Calculated properties

compound; system; theory; remark; result
amorphous Ga-Zn-O with Ga:Zn = 5:1; "O atom (bonded to 2 Ga; 1.32 Å from the defect) at an O vacancy with two H 2.7 and 4.2 Å away (charge +2; as one H on metal and a hydroxyl; the missing O was bonded to 3 Ga; the metals nearest to the vacant site are Ga at 2.0 Å, Ga at 2.1 Å, Ga at 2.4 Å, Ga at 2.8 Å and Ga at 3.4 Å)"; r²SCAN; "not checked against measurements; a learned potential made the glass; without the cell's charged background, about 0.2 eV higher per unit of positive charge; with the core hole its sign may differ"; "ΔEB(O 1s, initial state) with respect to the pristine-film O average 0.10 eV; change in the atom's initial-state O 1s binding energy on introducing the defect 0.69 eV"
amorphous In-Ga-O with In:Ga = 1:1; "O atom (bonded to 2 In and 1 Ga; 3.24 Å from the defect) (the higher in shift of 2 such) at an O vacancy (charge +2; the missing O was bonded to 1 In and 2 Ga; nearest metals In at 2.4 Å, Ga at 2.9 Å, In at 3.3 Å, Ga at 3.4 Å and Ga at 3.5 Å)"; r²SCAN; "not checked against measurements; a learned potential made the glass; includes a lasting rearrangement of the glass; without the cell's charged background, about 0.2 eV higher per unit of positive charge; with the core hole its sign may differ"; "ΔEB(O 1s, initial state) with respect to the pristine-film O average 0.23 eV; change in the atom's initial-state O 1s binding energy on introducing the defect 0.14 eV"
a-InGaZnO (In:Ga:Zn = 2:3:1); "O atom (bonded to 1 In, 2 Ga and 1 Zn; 2.79 Å from the defect) at an O vacancy (charge +2; the missing O was bonded to 1 In and 2 Ga; nearest metals Ga at 2.3 Å, Ga at 2.4 Å, In at 2.6 Å, Zn at 2.8 Å and Ga at 3.1 Å)"; r²SCAN; "not checked against measurements; a learned potential made the glass; includes a lasting rearrangement of the glass; without the cell's charged background, about 0.2 eV higher per unit of positive charge; with the core hole its sign may differ"; "ΔEB(O 1s, initial state) with respect to the pristine-film O average 0.21 eV; change in the atom's initial-state O 1s binding energy on introducing the defect -0.21 eV"
amorphous In-Zn-O with In:Zn = 1:5; "O atom (bonded to 5 Zn; 2.71 Å from the defect) at an O vacancy (charge 0; the missing O was bonded to 2 In and 2 Zn; nearest metals In at 1.5 Å, Zn at 2.0 Å, In at 2.5 Å, Zn at 2.5 Å and Zn at 3.3 Å)"; r²SCAN; "not checked against measurements; a learned potential made the glass; includes a lasting rearrangement of the glass; with the core hole its sign may differ"; "ΔEB(O 1s, initial state) with respect to the pristine-film O average -0.12 eV; change in the atom's initial-state O 1s binding energy on introducing the defect 0.02 eV"
amorphous InGaZnO4 (cooled at 3 K/ps); "O atom (bonded to 3 In and 1 Ga; 3.21 Å from the defect) at an O vacancy (charge +2; the missing O was bonded to 2 In and 1 Ga; nearest metals In at 2.0 Å, Ga at 2.1 Å, Ga at 2.5 Å, In at 2.7 Å and Ga at 3.3 Å)"; r²SCAN; "not checked against measurements; a learned potential made the glass; without the cell's charged background, about 0.2 eV higher per unit of positive charge; with the core hole its sign may differ"; "ΔEB(O 1s, initial state) with respect to the pristine-film O average 0.13 eV; change in the atom's initial-state O 1s binding energy on introducing the defect -0.08 eV"
amorphous In-Ga-O with In:Ga = 1:5; "O atom (bonded to 3 Ga; 2.60 Å from the defect) at an O vacancy with two H 4.2 and 7.2 Å away (charge +2; as one H on metal and a hydroxyl; the missing O was bonded to 3 Ga; the metals nearest to the vacant site are Ga at 1.9 Å, Ga at 2.2 Å, Ga at 2.3 Å, Ga at 3.0 Å and Ga at 3.0 Å)"; r²SCAN; "not checked against measurements; a learned potential made the glass; without the cell's charged background, about 0.2 eV higher per unit of positive charge; with the core hole its sign may differ"; "ΔEB(O 1s, initial state) with respect to the pristine-film O average 0.64 eV; change in the atom's initial-state O 1s binding energy on introducing the defect -0.09 eV"
a-InGaZnO (In:Ga:Zn = 4:1:1); "O atom (bonded to 1 In, 1 Ga and 1 Zn; to 2 In, 1 Ga and 1 Zn without the defect; 3.11 Å from the defect) at an O vacancy holding one H (charge +1; as H on metal; the missing O was bonded to 4 In; nearest metals In at 2.1 Å, In at 2.3 Å, In at 2.5 Å, In at 2.6 Å and Ga at 3.3 Å)"; r²SCAN; "not checked against measurements; a learned potential made the glass; without the cell's charged background, about 0.2 eV higher per unit of positive charge; with the core hole its sign may differ"; "ΔEB(O 1s, initial state) with respect to the pristine-film O average -0.11 eV; change in the atom's initial-state O 1s binding energy on introducing the defect -0.10 eV"
a-InGaZnO (In:Ga:Zn = 1:3:6); "O atom (bonded to 4 Zn; 3.06 Å from the defect) at an O vacancy holding one H (charge -1; as H on metal; the missing O was bonded to 1 In, 1 Ga and 2 Zn; nearest metals Zn at 1.5 Å, Ga at 1.7 Å, Zn at 2.0 Å, In at 2.6 Å and Ga at 3.5 Å)"; r²SCAN; "not checked against measurements; a learned potential made the glass; metals trap two of the electrons, and in HSE06 such forms are almost never as stable as charge +1; without the cell's charged background, about 0.2 eV higher per unit of positive charge; with the core hole its sign may differ"; "ΔEB(O 1s, initial state) with respect to the pristine-film O average 0.31 eV; change in the atom's initial-state O 1s binding energy on introducing the defect 0.14 eV"
a-InGaZnO (In:Ga:Zn = 2:1:3); O atom (neighbours Ga at 1.86 Å (which has 4 O), Zn at 1.89 Å (4 O), In at 2.15 Å (6 O)), defect-free, quenched sample 6; r²SCAN; "not checked against measurements; a learned potential made the glass"; ΔEB(O 1s, initial state) with respect to the pristine-film O average 0.23 eV
a-InGaZnO (In:Ga:Zn = 3:1:1); "O atom (bonded to 2 In and 1 Ga; 2.44 Å from the defect) at interstitial H (charge +1; as a hydroxyl; nearest metals Zn at 2.4 Å, In at 2.6 Å, In at 2.7 Å, In at 2.8 Å and In at 3.4 Å)"; r²SCAN; "not checked against measurements; a learned potential made the glass; without the cell's charged background, about 0.2 eV higher per unit of positive charge; with the core hole its sign may differ"; "ΔEB(O 1s, initial state) with respect to the pristine-film O average -0.20 eV; change in the atom's initial-state O 1s binding energy on introducing the defect 0.06 eV"
amorphous Ga-Zn-O with Ga:Zn = 1:1; "O atom (neighbours Ga at 1.93 Å (which has 4 O), Zn at 2.00 Å (4 O), Zn at 2.04 Å (4 O), Ga at 2.14 Å (4 O); 2.56 Å from the defect) at an O vacancy holding one H (charge +1; as H on metal; the missing O was bonded to 3 Ga; nearest metals Ga at 1.9 Å, Ga at 2.4 Å, Ga at 2.8 Å, Zn at 2.9 Å and Zn at 3.4 Å)"; r²SCAN; "not checked against measurements; a learned potential made the glass; without the cell's charged background, about 0.2 eV higher per unit of positive charge; with the core hole its sign may differ"; "ΔEB(O 1s, initial state) with respect to the pristine-film O average 0.65 eV; change in the atom's initial-state O 1s binding energy on introducing the defect 0.49 eV"
amorphous In-Zn-O with In:Zn = 1:1; "O atom (bonded to 2 In and 1 Zn; to 3 In and 1 Zn without the defect; 3.25 Å from the defect) at an O vacancy with one H 2.3 Å away (charge -1; as H on metal; the missing O was bonded to 1 In and 3 Zn; the metals nearest to the vacant site are In at 1.9 Å, Zn at 2.0 Å, Zn at 2.2 Å, Zn at 2.2 Å and In at 3.0 Å)"; r²SCAN; "not checked against measurements; a learned potential made the glass; it may ionize in a larger cell; metals trap two of the electrons, and in HSE06 such forms are almost never as stable as charge +1; without the cell's charged background, about 0.2 eV higher per unit of positive charge; with the core hole its sign may differ"; "ΔEB(O 1s, initial state) with respect to the pristine-film O average -0.10 eV; change in the atom's initial-state O 1s binding energy on introducing the defect -0.35 eV"
amorphous Ga-Zn-O with Ga:Zn = 2:1; "O atom (bonded to 2 Ga and 1 Zn; to 2 Ga and 2 Zn without the defect; 2.50 Å from the defect) at an O vacancy (charge +2; the missing O was bonded to 2 Ga and 1 Zn; nearest metals Ga at 2.0 Å, Ga at 2.3 Å, Zn at 2.5 Å, Ga at 3.1 Å and Ga at 3.4 Å)"; r²SCAN; "not checked against measurements; a learned potential made the glass; includes a lasting rearrangement of the glass; without the cell's charged background, about 0.2 eV higher per unit of positive charge; with the core hole its sign may differ"; "ΔEB(O 1s, initial state) with respect to the pristine-film O average 0.61 eV; change in the atom's initial-state O 1s binding energy on introducing the defect -0.02 eV"
a-InGaZnO (In:Ga:Zn = 1:4:1); "O atom (bonded to 1 In and 2 Ga; 2.71 Å from the defect) at an O vacancy (charge +2; the missing O was bonded to 1 In and 2 Ga; nearest metals Ga at 2.6 Å, In at 2.6 Å, Ga at 2.8 Å, Ga at 3.0 Å and Ga at 3.2 Å)"; r²SCAN; "not checked against measurements; a learned potential made the glass; without the cell's charged background, about 0.2 eV higher per unit of positive charge; with the core hole its sign may differ"; "ΔEB(O 1s, initial state) with respect to the pristine-film O average 0.73 eV; change in the atom's initial-state O 1s binding energy on introducing the defect 0.42 eV"
amorphous In-Ga-O with In:Ga = 2:1; "O atom (neighbours Ga at 1.88 Å (which has 4 O), Ga at 1.91 Å (4 O), In at 2.30 Å (6 O), In at 2.34 Å (6 O); 3.99 Å from the defect) at an O vacancy holding one H (charge +1; as H on metal; the missing O was bonded to 3 In and 1 Ga; nearest metals In at 2.2 Å, In at 2.2 Å, In at 2.2 Å, Ga at 2.3 Å and Ga at 4.0 Å)"; r²SCAN; "not checked against measurements; a learned potential made the glass; without the cell's charged background, about 0.2 eV higher per unit of positive charge; with the core hole its sign may differ"; "ΔEB(O 1s, initial state) with respect to the pristine-film O average 0.39 eV; change in the atom's initial-state O 1s binding energy on introducing the defect 0.51 eV"
a-InGaZnO (In:Ga:Zn = 10:1:1); "O atom (bonded to 3 In and 1 Ga; 3.20 Å from the defect) at an O vacancy holding one H (charge +1; as H on metal; the missing O was bonded to 2 In and 1 Ga; nearest metals In at 1.8 Å, In at 2.2 Å, Ga at 2.8 Å, In at 3.2 Å and In at 3.6 Å)"; r²SCAN; "not checked against measurements; a learned potential made the glass; without the cell's charged background, about 0.2 eV higher per unit of positive charge; with the core hole its sign may differ"; "ΔEB(O 1s, initial state) with respect to the pristine-film O average -0.09 eV; change in the atom's initial-state O 1s binding energy on introducing the defect -0.22 eV"
amorphous In-Ga-Zn oxide (In:Ga:Zn = 5:1:6); "O atom (bonded to 3 In and 1 Zn; 2.75 Å from the defect) at an O vacancy with one H 2.6 Å away (charge -1; as H on metal; the missing O was bonded to 2 In and 2 Zn; the metals nearest to the vacant site are In at 1.6 Å, In at 1.9 Å, Zn at 2.6 Å, Zn at 2.7 Å and Zn at 2.9 Å)"; r²SCAN; "not checked against measurements; a learned potential made the glass; it may ionize in a larger cell; metals trap two of the electrons, and in HSE06 such forms are almost never as stable as charge +1; without the cell's charged background, about 0.2 eV higher per unit of positive charge; with the core hole its sign may differ"; "ΔEB(O 1s, initial state) with respect to the pristine-film O average -0.37 eV; change in the atom's initial-state O 1s binding energy on introducing the defect 0.08 eV"
a-InGaZnO (In:Ga:Zn = 3:2:1); "O atom (bonded to 2 In and 2 Ga; 3.64 Å from the defect) at interstitial H (charge -1; as a hydroxyl; nearest metals Ga at 2.4 Å, In at 2.8 Å, Zn at 2.9 Å, Zn at 3.0 Å and Ga at 3.6 Å)"; r²SCAN; "not checked against measurements; a learned potential made the glass; it may ionize in a larger cell; metals trap two of the electrons, and in HSE06 such forms are almost never as stable as charge +1; includes a lasting rearrangement of the glass; without the cell's charged background, about 0.2 eV higher per unit of positive charge; with the core hole its sign may differ"; "ΔEB(O 1s, initial state) with respect to the pristine-film O average 0.30 eV; change in the atom's initial-state O 1s binding energy on introducing the defect 0.18 eV"
amorphous Ga2O3; "O atom (bonded to 3 Ga; 3.29 Å from the defect) at an O vacancy (charge +2; the missing O was bonded to 3 Ga; nearest metals Ga at 2.0 Å, Ga at 2.2 Å, Ga at 2.6 Å, Ga at 3.1 Å and Ga at 3.4 Å)"; r²SCAN; "not checked against measurements; a learned potential made the glass; without the cell's charged background, about 0.2 eV higher per unit of positive charge; with the core hole its sign may differ"; "ΔEB(O 1s, initial state) with respect to the pristine-film O average 0.29 eV; change in the atom's initial-state O 1s binding energy on introducing the defect 0.11 eV"
amorphous In2O3 (a-In2O3); "O atom (neighbours In at 2.00 Å (which has 4 O), In at 2.13 Å (6 O), In at 2.14 Å (6 O); 2.74 Å from the defect) at an O vacancy (charge +2; the missing O was bonded to 4 In; nearest metals In at 2.3 Å, In at 2.5 Å, In at 2.5 Å, In at 2.7 Å and In at 3.7 Å)"; r²SCAN; "not checked against measurements; a learned potential made the glass; without the cell's charged background, about 0.2 eV higher per unit of positive charge; with the core hole its sign may differ"; "ΔEB(O 1s, initial state) with respect to the pristine-film O average 0.31 eV; change in the atom's initial-state O 1s binding energy on introducing the defect 0.59 eV"
amorphous In-Ga-Zn oxide (In:Ga:Zn = 1:3:2); "O atom (bonded to 1 In, 1 Ga and 2 Zn; 3.32 Å from the defect) at an O vacancy holding one H (charge +1; as H on metal; the missing O was bonded to 2 Ga and 1 Zn; nearest metals Ga at 1.8 Å, Ga at 1.9 Å, Zn at 2.2 Å, Ga at 2.9 Å and Zn at 3.4 Å)"; r²SCAN; "not checked against measurements; a learned potential made the glass; without the cell's charged background, about 0.2 eV higher per unit of positive charge; with the core hole its sign may differ"; "ΔEB(O 1s, initial state) with respect to the pristine-film O average 0.25 eV; change in the atom's initial-state O 1s binding energy on introducing the defect 0.10 eV"
amorphous In-Ga-O with In:Ga = 1:2; "O atom (bonded to 1 In and 2 Ga; 3.83 Å from the defect) at an O vacancy (charge +2; the missing O was bonded to 2 In and 1 Ga; nearest metals Ga at 2.2 Å, In at 2.5 Å, Ga at 2.5 Å, In at 2.9 Å and In at 3.5 Å)"; r²SCAN; "not checked against measurements; a learned potential made the glass; without the cell's charged background, about 0.2 eV higher per unit of positive charge; with the core hole its sign may differ"; "ΔEB(O 1s, initial state) with respect to the pristine-film O average 0.04 eV; change in the atom's initial-state O 1s binding energy on introducing the defect 0.21 eV"
amorphous In-Ga-Zn oxide (In:Ga:Zn = 3:1:2); "O atom (bonded to 2 In and 1 Ga; 2.60 Å from the defect) at an O vacancy with one H 3.3 Å away (charge -1; as H on metal; the missing O was bonded to 3 In and 1 Zn; the metals nearest to the vacant site are In at 1.7 Å, In at 2.1 Å, In at 2.5 Å, In at 2.7 Å and Zn at 3.7 Å)"; r²SCAN; "not checked against measurements; a learned potential made the glass; it may ionize in a larger cell; metals trap two of the electrons, and in HSE06 such forms are almost never as stable as charge +1; without the cell's charged background, about 0.2 eV higher per unit of positive charge; with the core hole its sign may differ"; "ΔEB(O 1s, initial state) with respect to the pristine-film O average -0.49 eV; change in the atom's initial-state O 1s binding energy on introducing the defect 0.11 eV"
amorphous In-Zn-O with In:Zn = 1:2; "O atom (bonded to 4 Zn; 3.10 Å from the defect) at an O vacancy with one H 3.9 Å away (charge -1; as H on metal; the missing O was bonded to 1 In and 3 Zn; the metals nearest to the vacant site are In at 1.7 Å, Zn at 1.8 Å, In at 2.4 Å, In at 2.5 Å and Zn at 3.2 Å)"; r²SCAN; "not checked against measurements; a learned potential made the glass; it may ionize in a larger cell; metals trap two of the electrons, and in HSE06 such forms are almost never as stable as charge +1; includes a lasting rearrangement of the glass; without the cell's charged background, about 0.2 eV higher per unit of positive charge; with the core hole its sign may differ"; "ΔEB(O 1s, initial state) with respect to the pristine-film O average 0.12 eV; change in the atom's initial-state O 1s binding energy on introducing the defect -0.18 eV"